Calculated properties

SiMe3(NMe2) adsorbed on bare Si0.5Ge0.5(100), with buckled dimers (p(2×2)) (coverage 0.82 per nm², intact) was studied in rev-vdW-DF2//r2SCAN+rVV10 (remark: the same calculation in r2SCAN+rVV10 missed its lab check; one random arrangement of the alloy), where its energy of adsorption, negative when adsorption is favorable equals -1.39 eV.
Within rev-vdW-DF2, CoCp2 adsorbed on bare TiN(100) (coverage 0.86 per nm², intact) (remark: the same calculation in r2SCAN+rVV10 missed its lab check) is found to have an energy of adsorption, negative when adsorption is favorable of -0.78 eV.